DFT results

With r²SCAN, we obtain for Fe on B's site in cubic BAs [F-43m] a minimum Fe–As interatomic distance in charge state 0 of 2.20 Å, an iron displacement from the lattice site in the 0 charge state of 0.07 Å, a minimum Fe–As interatomic distance in charge state -1 of 2.19 Å and an iron displacement from the lattice site in the -1 charge state of 0.04 Å.